Calculations on BaMg2Zn2Ge2 (No. 166) with r2SCAN yield a Ba 5p electron count per atom (filled states) of 6.0, a barycentre of the filled part of the Ba 5p band referenced to the Fermi energy of -14.04 eV, a Zn 3d electron count per atom (filled states) of 10, a barycentre of the filled part of the Zn 3d band referenced to the Fermi energy of -7.95 eV, a Ge 4s electron count per atom (filled states) of 1.8 and a barycentre of the filled part of the Ge 4s band referenced to the Fermi energy of -8.64 eV.

Calculations on La2Rh3ZnP4 (No. 115) with r2SCAN yield a La 5d electron count per atom (filled states) of 2.3, a barycentre of the filled part of the La 5d band referenced to the Fermi energy of -3.19 eV, a La 4f electron count per atom (filled states) of 0.2, a barycentre of the filled part of the La 4f band referenced to the Fermi energy of -2.04 eV, a Rh 4d electron count per atom (filled states) of 8.3 and a barycentre of the filled part of the Rh 4d band referenced to the Fermi energy of -3.13 eV.

With r2SCAN, we obtain for Mn5PdPt4 (Pmmm) a Mn 3d electron count per atom (filled states) of 5.5, a barycentre of the filled part of the Mn 3d band referenced to the Fermi energy of -3.82 eV, a Pd 4d electron count per atom (filled states) of 9.4, a barycentre of the filled part of the Pd 4d band referenced to the Fermi energy of -3.75 eV, a Pt 5d electron count per atom (filled states) of 9.1 and a barycentre of the filled part of the Pt 5d band referenced to the Fermi energy of -4.04 eV.

Calculations on FeAmO3 (No. 62) with r2SCAN+U yield a Fe 3d electron count per atom (filled states) of 5.7, a barycentre of the filled part of the Fe 3d band referenced to the valence band edge Ev of -6.88 eV, an Am 6d electron count per atom (filled states) of 1.2, a barycentre of the filled part of the Am 6d band referenced to the valence band edge Ev of -4.70 eV, an Am 5f electron count per atom (filled states) of 6.2 and a barycentre of the filled part of the Am 5f band referenced to the valence band edge Ev of -0.91 eV.

With r2SCAN, we obtain for BaNi2In5 (No. 71) an In 5p electron count per atom (filled states) of 2.2 and a barycentre of the filled part of the In 5p band referenced to the Fermi energy of -3.02 eV.

With r2SCAN, we obtain for SrIrInGa (No. 160) an Ir 5d electron count per atom (filled states) of 8.3, a barycentre of the filled part of the Ir 5d band referenced to the Fermi energy of -2.30 eV, an In 5s electron count per atom (filled states) of 1.3, a barycentre of the filled part of the In 5s band referenced to the Fermi energy of -5.45 eV, an In 5p electron count per atom (filled states) of 2.2 and a barycentre of the filled part of the In 5p band referenced to the Fermi energy of -2.68 eV.

With r2SCAN, we obtain for Rh3IrGa4 (No. 123) a Ga 4p electron count per atom (filled states) of 2.1 and a barycentre of the filled part of the Ga 4p band referenced to the Fermi energy of -5.17 eV.

With r2SCAN+rVV10, we obtain for o-SiP2 (No. 55) a Si 3p electron count per atom (filled states) of 2.5, a P 3p electron count per atom (filled states) of 3.5 and a barycentre of the filled part of the P 3p band referenced to the valence band edge Ev of -3.38 eV.

Calculations on Cu2MnTiS4 (No. 121) with r2SCAN yield a Cu 3d electron count per atom (filled states) of 9.7, a barycentre of the filled part of the Cu 3d band referenced to the valence band edge Ev of -1.77 eV, a Mn 3d electron count per atom (filled states) of 5.3, a barycentre of the filled part of the Mn 3d band referenced to the valence band edge Ev of -2.96 eV, a Ti 3d electron count per atom (filled states) of 2.6 and a barycentre of the filled part of the Ti 3d band referenced to the valence band edge Ev of -2.68 eV.

With r2SCAN+U, we obtain for YUO4 (No. 166) an Y 4d electron count per atom (filled states) of 1.1, a barycentre of the filled part of the Y 4d band referenced to the valence band edge Ev of -4.18 eV, a U 6d electron count per atom (filled states) of 1.5, a barycentre of the filled part of the U 6d band referenced to the valence band edge Ev of -4.91 eV, a U 5f electron count per atom (filled states) of 2.5 and a barycentre of the filled part of the U 5f band referenced to the valence band edge Ev of -2.19 eV.

With r2SCAN, we obtain for Ca3(SeO3)2Cl2 (No. 5) a Se 4p electron count per atom (filled states) of 2.1, a barycentre of the filled part of the Se 4p band referenced to the valence band edge Ev of -4.91 eV, a Cl 3p electron count per atom (filled states) of 5.8, a barycentre of the filled part of the Cl 3p band referenced to the valence band edge Ev of -1.74 eV, an O 2p electron count per atom (filled states) of 5.0 and a barycentre of the filled part of the O 2p band referenced to the valence band edge Ev of -2.69 eV.

Calculations on CsRb2NpF8 (I-4m2) with r2SCAN+U yield a Cs 5p electron count per atom (filled states) of 5.9, a barycentre of the filled part of the Cs 5p band referenced to the valence band edge Ev of -5.11 eV, a Rb 4p electron count per atom (filled states) of 6.0, a barycentre of the filled part of the Rb 4p band referenced to the valence band edge Ev of -7.82 eV, a Np 6d electron count per atom (filled states) of 1.2 and a barycentre of the filled part of the Np 6d band referenced to the valence band edge Ev of -3.44 eV.

Calculations on Nb2Ir2InSb (No. 122) with r2SCAN yield an In 5p electron count per atom (filled states) of 2.4, a barycentre of the filled part of the In 5p band referenced to the valence band edge Ev of -2.51 eV, a Sb 5s electron count per atom (filled states) of 1.5, a barycentre of the filled part of the Sb 5s band referenced to the valence band edge Ev of -10.52 eV, a Sb 5p electron count per atom (filled states) of 3.4 and a barycentre of the filled part of the Sb 5p band referenced to the valence band edge Ev of -4.08 eV.

Calculations on IrPd2Zn5 (I4/mmm) with r2SCAN yield an Ir 5d electron count per atom (filled states) of 8.6, a barycentre of the filled part of the Ir 5d band referenced to the Fermi energy of -2.56 eV, a Pd 4d electron count per atom (filled states) of 9.5, a barycentre of the filled part of the Pd 4d band referenced to the Fermi energy of -3.21 eV, a Zn 3d electron count per atom (filled states) of 10 and a barycentre of the filled part of the Zn 3d band referenced to the Fermi energy of -7.54 eV.

With r2SCAN, we obtain for RaAgF6 (No. 166) an Ag 4d electron count per atom (filled states) of 8.6, a barycentre of the filled part of the Ag 4d band referenced to the Fermi energy of -5.17 eV, a F 2p electron count per atom (filled states) of 5.6 and a barycentre of the filled part of the F 2p band referenced to the Fermi energy of -2.75 eV.

Calculations on La4Cu4O4SeS3 (No. 99) with r2SCAN yield an O 2p electron count per atom (filled states) of 4.6, a barycentre of the filled part of the O 2p band referenced to the valence band edge Ev of -3.46 eV, a Se 4p electron count per atom (filled states) of 4.8, a barycentre of the filled part of the Se 4p band referenced to the valence band edge Ev of -3.34 eV, a S 3p electron count per atom (filled states) of 4.9 and a barycentre of the filled part of the S 3p band referenced to the valence band edge Ev of -3.85 eV.

Calculations on Sr3Ga4Ge2 (C2/m) with r2SCAN yield a Ge 4p electron count per atom (filled states) of 3.3 and a barycentre of the filled part of the Ge 4p band referenced to the Fermi energy of -2.85 eV.

With r2SCAN, we obtain for La6CoIr2Pd (No. 146) an Ir 5d electron count per atom (filled states) of 8.0, a barycentre of the filled part of the Ir 5d band referenced to the Fermi energy of -2.77 eV, a Pd 4d electron count per atom (filled states) of 9.2 and a barycentre of the filled part of the Pd 4d band referenced to the Fermi energy of -3.57 eV.

With r2SCAN, we obtain for NbPd9Cu2 (No. 123) a Nb 4d electron count per atom (filled states) of 3.9, a barycentre of the filled part of the Nb 4d band referenced to the Fermi energy of -3.40 eV, a Pd 4d electron count per atom (filled states) of 9.3, a barycentre of the filled part of the Pd 4d band referenced to the Fermi energy of -2.88 eV, a Cu 3d electron count per atom (filled states) of 9.8 and a barycentre of the filled part of the Cu 3d band referenced to the Fermi energy of -2.09 eV.

With r2SCAN+rVV10, we obtain for TlCaCuCl4 (No. 11) a Tl 6s electron count per atom (filled states) of 2.0, a barycentre of the filled part of the Tl 6s band referenced to the valence band edge Ev of -4.60 eV, a Tl 6p electron count per atom (filled states) of 0.7, a Cu 3d electron count per atom (filled states) of 9.8, a barycentre of the filled part of the Cu 3d band referenced to the valence band edge Ev of -0.70 eV and a Cl 3p electron count per atom (filled states) of 5.6.

With r2SCAN+rVV10, we obtain for Ra2PbSe3 (No. 71) a Pb 6s electron count per atom (filled states) of 2.0, a barycentre of the filled part of the Pb 6s band referenced to the valence band edge Ev of -6.85 eV, a Pb 6p electron count per atom (filled states) of 1.6, a Se 4p electron count per atom (filled states) of 5.2 and a barycentre of the filled part of the Se 4p band referenced to the valence band edge Ev of -0.97 eV.

Calculations on Ba2Mg3Si4 (C2/m) with r2SCAN yield a Ba 5p electron count per atom (filled states) of 6.0, a barycentre of the filled part of the Ba 5p band referenced to the Fermi energy of -13.95 eV, a Si 3p electron count per atom (filled states) of 3.8 and a barycentre of the filled part of the Si 3p band referenced to the Fermi energy of -2.82 eV.

With r2SCAN+rVV10, we obtain for C13H12N4O9S (No. 2) a N 2p electron count per atom (filled states) of 3.0, a barycentre of the filled part of the N 2p band referenced to the valence band edge Ev of -6.77 eV, a S 3p electron count per atom (filled states) of 1.6 and a barycentre of the filled part of the S 3p band referenced to the valence band edge Ev of -7.02 eV.

With r2SCAN, we obtain for Ag12Al3Sn (No. 123) an Ag 4d electron count per atom (filled states) of 9.8, a barycentre of the filled part of the Ag 4d band referenced to the Fermi energy of -5.21 eV, an Al 3p electron count per atom (filled states) of 2.6, a barycentre of the filled part of the Al 3p band referenced to the Fermi energy of -3.48 eV, a Sn 5s electron count per atom (filled states) of 1.7 and a barycentre of the filled part of the Sn 5s band referenced to the Fermi energy of -7.42 eV.

Calculations on Pd (No. 139) with r2SCAN yield a Pd 4d electron count per atom (filled states) of 9.3 and a barycentre of the filled part of the Pd 4d band referenced to the Fermi energy of -2.48 eV.

With r2SCAN, we obtain for Pb2UO2(TeO3)3 (No. 14) a U 5f electron count per atom (filled states) of 2.5, a barycentre of the filled part of the U 5f band referenced to the valence band edge Ev of -2.18 eV, a Te 5s electron count per atom (filled states) of 1.4, a barycentre of the filled part of the Te 5s band referenced to the valence band edge Ev of -7.92 eV, a Te 5p electron count per atom (filled states) of 1.9 and a barycentre of the filled part of the Te 5p band referenced to the valence band edge Ev of -3.94 eV.

With r2SCAN, we obtain for La3Sb5O12 (I-43m) a La 5d electron count per atom (filled states) of 1.1, a barycentre of the filled part of the La 5d band referenced to the valence band edge Ev of -3.06 eV, a La 4f electron count per atom (filled states) of 0.2, a barycentre of the filled part of the La 4f band referenced to the valence band edge Ev of -2.16 eV, a Sb 5s electron count per atom (filled states) of 1.5 and a barycentre of the filled part of the Sb 5s band referenced to the valence band edge Ev of -5.97 eV.

With r2SCAN, we obtain for La4Ti3O12 (No. 2) an O 2p electron count per atom (filled states) of 4.8 and a barycentre of the filled part of the O 2p band referenced to the valence band edge Ev of -1.80 eV.

Calculations on Sr3LaBi4Cu2O12 (No. 1) with r2SCAN+U+rVV10 yield a La 5d electron count per atom (filled states) of 1.2, a barycentre of the filled part of the La 5d band referenced to the Fermi energy of -4.71 eV, a La 4f electron count per atom (filled states) of 0.2, a barycentre of the filled part of the La 4f band referenced to the Fermi energy of -3.78 eV, a Bi 6s electron count per atom (filled states) of 1.6 and a barycentre of the filled part of the Bi 6s band referenced to the Fermi energy of -10.93 eV.

With r2SCAN, we obtain for La3Zn2Ga (No. 123) a Ga 4s electron count per atom (filled states) of 1.2, a barycentre of the filled part of the Ga 4s band referenced to the Fermi energy of -5.89 eV, a Ga 4p electron count per atom (filled states) of 1.9 and a barycentre of the filled part of the Ga 4p band referenced to the Fermi energy of -1.42 eV.

With r2SCAN+rVV10, we obtain for Rb3K3Te2S4 (No. 189) a Te 5p electron count per atom (filled states) of 4.8, a barycentre of the filled part of the Te 5p band referenced to the valence band edge Ev of -1.56 eV, a S 3p electron count per atom (filled states) of 4.9 and a barycentre of the filled part of the S 3p band referenced to the valence band edge Ev of -2.22 eV.

With r2SCAN, we obtain for In2Ga4O9 (P-3c1) an In 5s electron count per atom (filled states) of 0.5, a barycentre of the filled part of the In 5s band referenced to the valence band edge Ev of -4.58 eV, an In 5p electron count per atom (filled states) of 0.7, a barycentre of the filled part of the In 5p band referenced to the valence band edge Ev of -2.95 eV, a Ga 4s electron count per atom (filled states) of 0.5 and a barycentre of the filled part of the Ga 4s band referenced to the valence band edge Ev of -5.36 eV.